Calculated properties

compound; case; functional; remark; E_B of occupied level 24 (numbered from the HOMO, degenerate levels grouped) [eV]; E_B of occupied level 25 (numbered from the HOMO, degenerate levels grouped) [eV]; E_B of occupied level 26 (numbered from the HOMO, degenerate levels grouped) [eV]; E_B of occupied level 27 (numbered from the HOMO, degenerate levels grouped) [eV]; E_B of occupied level 28 (numbered from the HOMO, degenerate levels grouped) [eV]; E_B of occupied level 29 (numbered from the HOMO, degenerate levels grouped) [eV]
gaseous BCl2(hfac); name: dichloro(hexafluoroacetylacetonato)borane; G0W0@ωB97X-D3(BJ)//ωB97X-D3(BJ); not checked against measurements; 24.8; 24.9; 25.7; 25.9; 27.3; 34.4